Calculated properties

r2SCAN run on Pd5Ag2 (C2/c) finished: minimum distance between any two atoms = 2.755 Å
PET-OMat-S (machine-learned potential) run on ordered CaPdAs0.75P0.25 (Fmm2, orthorhombic) finished: compression modulus = 62 GPa
rVV10 run on PtSe4 (P21/c), sheet, 1 layer finished: cleavage energy = 0.5 J/m2
r2SCAN run on VTaO4 (P2/c, monoclinic), neutral vacancy on the vanadium sublattice, periodic cell with 24 atoms finished: average outward movement of the atoms coordinating the defect site = 0.159 Å, maximum displacement of a host atom from its unrelaxed position = 0.250 Å